K₂HfMo₂O₉ (No. 84) by r2SCAN+U+rVV10 -> E_form -2.38 eV/atom
Hf3Zr7TlC9Sb (P3m1) by DFT (r2SCAN) -> E_form -0.94 eV/atom
Ag₄Zn₂Br₃Cl₅ (No. 215) by DFT (r2SCAN) -> E_form -0.84 eV/atom
Ra₃Sn₂Te₆ (No. 167) by hybrid DFT (HSE06) -> E_form -1.13 eV/atom
Li2MgNi2CuAs3 (Amm2) by DFT (r2SCAN) -> E_form -0.48 eV/atom
LaNiZn (No. 189) by DFT-PBEsol -> E_form -0.36 eV/atom
calcium telluride (No. 194) by rev-vdW-DF2 -> E_form -1.67 eV/atom; vs measured: CaTe (Fm-3m): formation enthalpy -272.1 kJ/mol
Na₂Sc₅S₆ (No. 166) by r2SCAN+rVV10 -> E_form -1.93 eV/atom
TiNi₆Pt₄ZnAl₈ (No. 139) by DFT-PBEsol -> E_form -0.75 eV/atom
Sc₃InO₆ (No. 146) by DFT (r2SCAN) -> E_form -3.31 eV/atom
SrPtSb (No. 187) by DFT (r2SCAN) -> E_form -1.08 eV/atom
aluminium phosphate (No. 2), without spin polarization by r2SCAN+rVV10 -> E_form -2.86 eV/atom; vs measured: AlPO4 (phase not stated): formation enthalpy -1733.8 kJ/mol, or -2.9949 eV/atom (single crystal, 298 K)